A V_{Zr} center in GeO8Zr3 (space group I-42m, No. 121) (site 4d at 0 0.5 0.25) was studied in hybrid DFT (HSE06), where its trap level Et − Ev (4+/3+) equals 0.26 eV, its trap depth Ec − Et (4+/3+) equals 5.46 eV, its trap level Et − Ev (3+/2+) equals 0.96 eV, its trap depth Ec − Et (3+/2+) equals 4.76 eV, its trap level Et − Ev (2+/+) equals 1.00 eV and its trap depth Ec − Et (2+/+) equals 4.73 eV.

Within DFT (r2SCAN), the (111) face of Ga3Zr2 (space group Fdd2, No. 43) (outermost layer Zr, subsurface Ga and, on the other side, outermost layer 2 Ga, subsurface Zr) is found to have an avg. surface energy γs of 1.84 J/m2 and a tensile surface stress averaged over both faces and all in-plane directions of 2.1 N/m.

Within r2SCAN with HSE06 band edges, a V_{O} center in BaMgO2 (space group P4/nmm, No. 129) (site 2a at 0.75 0.25 0) (remark: further charges may be stable) is found to have a trap level Et − Ev (2+/+) of 2.92 eV, a trap depth Ec − Et (2+/+) of 1.27 eV, a trap level Et − Ev (+/0) of 3.60 eV and a trap depth Ec − Et (+/0) of 0.59 eV.

Within r2SCAN with HSE06 band edges, a V_{Sr} center in O10Si3SrY2 (space group P-1, No. 2) is found to have a ZPL of the conduction-band-to-defect transition (initial charge state -1) of 4.95 eV, a dFC (electron capture, initial charge state -1) of 1.40 eV, an average phonon energy ⟨ħω⟩ for electron trapping at a defect of charge -1 of 69 meV, a lower bound on the HR factor for electron capture at charge -1 of 20.3, a classical CC-diagram barrier to nonradiative electron trapping by a defect of charge -1 of 2.24 eV and an emission peak energy for radiative electron capture in charge state -1 of 3.55 eV.

The (100) face of Co2CuNi3 (space group P4/mmm, No. 123) (outermost layer half a layer of Ni, subsurface Co2Cu) was studied in DFT (r2SCAN), where its vertical relaxation of surface nickel (negative towards the centre of the slab) equals -0.11 Å.

Within DFT (r2SCAN), Pd/Ti site exchange in Pd3Ti2 (space group Cmcm, No. 63) (charge: 0) is found to have a ΔE for site exchange of a nearby atom pair of 0.76 eV.

C12H9InO6 (space group Pmc21, No. 26) was studied in r2SCAN+rVV10, where its average volume per atom equals 10 Å3/atom.

Al2P4S13 (space group P-1, No. 2) was studied in r2SCAN+rVV10, where its average volume per atom equals 23 Å3/atom.

The (100) surface of Ca5Ag4Zn (space group P4/mmm) (ending in 5 Ca over Ag4Zn and, on the other side, ending in Ag4Zn over 5 Ca) was studied in DFT (r2SCAN), where its avg. surface energy γs equals 0.84 J/m2 and its tensile surface stress averaged over both faces and all in-plane directions equals 0.2 N/m.

The (001) face of CuKS4Tb2 (space group Cmcm, No. 63) (outermost layer S, subsurface Tb and, on the other side, outermost layer KCuS, subsurface S) was studied in DFT (r2SCAN), where its avg. surface energy γs equals 0.55 J/m2, its ESS − EV (filled surface states) equals 0.16 eV and its tensile surface stress averaged over both faces and all in-plane directions equals 0.0 N/m.

K on Ba's site in BaCa(CO3)2 (space group P21/m) was studied in r2SCAN with HSE06 band edges (remark: further charges may be stable), where its ZPL of the conduction-band-to-defect transition (initial charge state 0) equals 5.25 eV, its dFC (electron capture, initial charge state 0) equals 1.20 eV, its average phonon energy ⟨ħω⟩ for electron trapping at a defect of charge 0 equals 84 meV, its classical CC-diagram barrier to nonradiative electron trapping by a defect of charge 0 equals 3.41 eV, its emission peak energy for radiative electron capture in charge state 0 equals 4.05 eV and its emission bandwidth at room temperature for electron capture by a center of charge 0 equals 0.78 eV.

Within DFT (r2SCAN), the V_{O}–N_{O} complex in rock-salt MgO (remark: N_O–v_O(+5) may not be converged) is found to have an Eb for (N_{O}–V_{O})^{5+} formed from N_{O}^{3+} + V_{O}^{2+} (energy released on pairing) of -1.02 eV.